Simulation summary

r2SCAN on r2SCAN+rVV10 geometries predicts that reacted SiHCl3 (split into Cl2HSi (on Al and O) and Cl (on Al)) on bare α-Al2O3(0001) (coverage 0.73 per nm²) (remark: other products may be lower) has a shift of the vacuum level by the adsorbate (relative to the adsorbate-free surface) of 0.27 eV.
r2SCAN on r2SCAN+rVV10 geometries gives the adsorbed product of the step O-WCl4* + H2O → O-WCl3(OH)* + HCl (earlier: WCl5 binds at O-H and loses Cl as HCl) on α-cristobalite SiO2(101) with 4.9 single silanols per nm² (coverage 0.61 per nm²) (remark: the product may have lower forms) a shift of the vacuum level by the adsorbate (relative to the adsorbate-free surface) of 0.21 eV.
r2SCAN on r2SCAN+rVV10 geometries predicts that reacted MoO2Cl2 (turned into Cl2HMoO2 (with H from the slab, on Si)) on Si(110) slab with every first-layer Si singly terminated by H (surface coverage 0.80 nm⁻²) (remark: other products may be lower) has a shift of the vacuum level by the adsorbate (relative to the adsorbate-free surface) of 0.66 eV.
r2SCAN on r2SCAN+rVV10 geometries gives the adsorbed product of the step O-H* + Hf(MeCp)2Me(OMe) → O-Hf(MeCp)2Me* + MeOH on hydroxylated m-HfO<sub>2</sub>(-111) with terminal and bridging OH coverages of 2.3 and 2.3 nm⁻² (surface coverage 0.76 nm⁻²) (remark: the product may have lower forms) a shift of the vacuum level by the adsorbate (relative to the adsorbate-free surface) of -0.58 eV.